DFT results

HSE06 ΔSCF on r²SCAN+rVV10 geometries predicts that a C atom (in a molecule with no bond to the surface; bonded to 2 H, C and I) of intact adsorbed EtI on amorphous SiO2 with 4.1 OH per nm² (coverage 0.69 per nm²) (remark: not checked against measurements; one small patch, and a learned potential made the glass; the surface is metastable, as it has a lower form) has a core-level C 1s binding-energy shift (relative to C bonded to 2 H, C and I in gaseous EtI) of -0.59 eV.